ZrTaOs in Imma
functional: DFT (r2SCAN)
unscreened plasma energy of the conduction electrons: 4.07 eV
lowest of the three principal unscreened plasma energies: 3.41 eV
lowest volume plasmon energy E_p: 19.52 eV
solar-weighted absorptance of an optically thick sample: 42 %
daylight transmission at 10 nm thickness: 17 %
bandwidth of hyperbolic dispersion: 0.00 eV